First-principles data

- Nb3Mn3BeSi2 [P-62m], double counting: fixed, bands: r2scan, kelvin: 600: r²SCAN+DMFT at 600 K with a fixed double counting magnetic-ion character at the poorer band edge in DMFT, set to 0 if gapless or if a wide band determines the gap 0.00 %
- copper ruthenium tungsten oxide Cu<sub>2</sub>RuWO<sub>6</sub> [P1, #1]: r²SCAN maximum local magnetic moment 0.88 μ_B, net magnetization 0.00 T, absolute DOS spin polarization at E<sub>F</sub> 2 %
- indium aluminum tin nitride InAlSn<sub>3</sub>N<sub>4</sub> [P3m1, #156]: r²SCAN+rVV10 (remark: the magnetic order is undecided) magnetic moment per atom 0.05 Bohr magnetons per atom
- magnesium iron vanadium oxide MgFe<sub>4</sub>V<sub>2</sub>O<sub>12</sub> [Cm, #8]: r²SCAN+U ΔE<sub>f</sub> -1.99 eV atom⁻¹